r2SCAN+rVV10//rev-vdW-DF2 gives cleavage of oxygen from surface-bound WO2Cl2, with WOCl2 and O both staying adsorbed, on tetragonal WSi2(112) terminated by silicon (remark: the same calculation in rev-vdW-DF2 missed its lab check; an earlier saddle may be higher; it probably has a faster way to split) an activation barrier from the adsorbed reactant of 1.17 eV and an energy of the transition state relative to the gas-phase reactant of -2.16 eV.
rev-vdW-DF2 gives scission of AlBrI3* into AlBrI2* and I* on γ-TiAl(110) terminated by Al (remark: this method missed its lab check) an activation barrier from the adsorbed reactant of 0.05 eV.
optB88-vdW//rev-vdW-DF2 predicts that the dissociation of adsorbed Ta(NH3)Br4 to adsorbed TaBr4 and NH3 on N-terminated ε-TaN(10-11) (remark: the same calculation in rev-vdW-DF2 missed its lab check) has an activation barrier from the adsorbed reactant of 1.25 eV.
RPBE//rev-vdW-DF2 predicts that the H-transfer step from adsorbed CH2CH(CH)O to the Ir(211) surface, CH2CH(CH)O* → CHCH(CH)O* + H* has an activation barrier from the adsorbed reactant of 0.45 eV.
RPBE//rev-vdW-DF2 gives the AlCl(a) → Al(a) + Cl(a) dissociation step on the Mo(321) facet an activation barrier from the adsorbed reactant of 0.07 eV and an energy of the transition state relative to the gas-phase reactant of -2.93 eV.
RPBE//rev-vdW-DF2 predicts that isomerization of the cyclic adsorbate cyclo[C(O)CCHCHCH]* to ring-opened CHCHCHCCO* on Cu(111) has an activation barrier from the adsorbed reactant of 1.24 eV.
RPBE//rev-vdW-DF2 gives the Cl-transfer step from adsorbed AlCl2 to the Ni(111) surface, AlCl2* → AlCl* + Cl* an activation barrier from the adsorbed reactant of 0.17 eV.
RPBE//rev-vdW-DF2 predicts that the elementary step CH3CCH3* → CH3CCH2* + H* at the Co/Si-terminated (100) surface of CoSi has an activation barrier from the adsorbed reactant of 0.28 eV.
r2SCAN+rVV10//rev-vdW-DF2 predicts that *CH3N(CH)CH3 → *N(CH3)2 + *CH on the Al-terminated (110) facet of Al3Ti (remark: the same calculation in rev-vdW-DF2 missed its lab check) has an activation barrier from the adsorbed reactant of 0.65 eV.
r2SCAN+rVV10//rev-vdW-DF2 predicts that the reaction Mo(NH)(OH)Cl2* → Mo(NH)Cl2* + OH* on Mo/N-terminated β-Mo2N(001) (remark: the same calculation in rev-vdW-DF2 missed its lab check; the program warned about an electronic state) has an activation barrier from the adsorbed reactant of 1.24 eV.
RPBE//rev-vdW-DF2 predicts that the formation of Ir* and H* from IrH* on the Si-terminated IrSi(011) slab (bulk lattice parameters b < a < c) has an activation barrier from the adsorbed reactant of 0.73 eV.
rev-vdW-DF2 predicts that the reaction chain-C6* → 2 CCC* on Ru/Si-terminated CsCl-type RuSi(110) (chain-C6: a chain of bare carbon atoms) (remark: this method missed its lab check) has an activation barrier from the adsorbed reactant of 1.69 eV.
optB88-vdW//rev-vdW-DF2 gives *MoOI3 → *MoI3 + *O on Mo3Si(110) (Si-terminated) (remark: the same calculation in rev-vdW-DF2 missed its lab check) an activation barrier from the adsorbed reactant of 0.72 eV.
optB88-vdW//rev-vdW-DF2 predicts that the elementary step HCN* → CH* + N* at the Al/Rh-terminated (110) surface of RhAl (remark: the same calculation in rev-vdW-DF2 missed its lab check) has an activation barrier from the adsorbed reactant of 1.71 eV and an energy of the transition state relative to the gas-phase reactant of 0.51 eV.
rev-vdW-DF2 gives the reaction SiH* → H* + Si* on Si/Ti-terminated C54-TiSi2(131) (axes a < b < c) (remark: this method missed its lab check) an activation barrier from the adsorbed reactant of 0.19 eV.
r2SCAN+rVV10//rev-vdW-DF2 gives the dissociation of adsorbed SiH4 to adsorbed SiH3 and H on Rh(111) with 1.3 preadsorbed acetylacetonate ligands per nm² (1.57 nm² cell, acac: acetylacetonate) (remark: the same calculation in rev-vdW-DF2 missed its lab check on clean surfaces' barriers; it may split as it lands; the path may rise further; only an estimate, as no saddle converged; the slab's lower magnetic state isn't used; further bonds break past the saddle) an activation barrier from the adsorbed reactant of 0.00 eV.
rev-vdW-DF2 predicts that the reaction Ti(CH3CH(CH3)O)4(NH)* → Ti(CH3CH(CH3)O)3(NH)* + CH3CH(CH3)O* on N/Ti-terminated TiN(100) (remark: this method missed its lab check) has an activation barrier from the adsorbed reactant of 0.99 eV.
rev-vdW-DF2 gives the decomposition of *CH2C(C)CH to *CH2CC and *CH on CN-modified Ru(0001) (CN coverage 3.9 nm⁻²) (1.02 nm² surface supercell) (remark: this method missed its lab check on clean surfaces' barriers) an activation barrier from the adsorbed reactant of 0.72 eV and an energy of the transition state less that on the clean surface, both relative to the gas of 0.49 eV.
r2SCAN+rVV10//rev-vdW-DF2 gives *CHCHCHCCH → *CHCCHCHC + *H on NbSi2(10-12) (Si-terminated) (remark: the same calculation in rev-vdW-DF2 missed its lab check) an activation barrier from the adsorbed reactant of 0.91 eV.
r2SCAN+rVV10//rev-vdW-DF2 predicts that the dissociation of adsorbed cyclo[CH(SiI)CHCHCHCH] into adsorbed Cp and SiI on the Si-terminated (10-11) surface of hexagonal MoSi2 (remark: the same calculation in rev-vdW-DF2 missed its lab check; the surface itself rearranges) has an activation barrier from the adsorbed reactant of 1.10 eV.
RPBE//rev-vdW-DF2 gives the reaction AlH(acac)* → Al(acac)* + H* on Al/Co-terminated CoAl(110) (acac: acetylacetonate) an activation barrier from the adsorbed reactant of 0.05 eV.
RPBE//rev-vdW-DF2 predicts that the reaction iPr-amd* → CH3CH(CH2)NC(CH3)NCH(CH3)CH3* + H* on Al-terminated θ-CuAl2(001) (iPr-amd: N,N'-diisopropylacetamidinate) has an activation barrier from the adsorbed reactant of 1.53 eV.
RPBE//rev-vdW-DF2 gives the elementary step CH2C* → CHC* + H* at the Co/Si-terminated (110) surface of CoSi2 an activation barrier from the adsorbed reactant of 1.21 eV.
r2SCAN+rVV10//rev-vdW-DF2 gives the reaction SiCl3CH3* → CH3* + SiCl3* on Si-terminated PtSi(011) (axes b < a < c) (remark: the same calculation in rev-vdW-DF2 missed its lab check) an activation barrier from the adsorbed reactant of 1.60 eV and an energy of the transition state relative to the gas-phase reactant of 1.15 eV.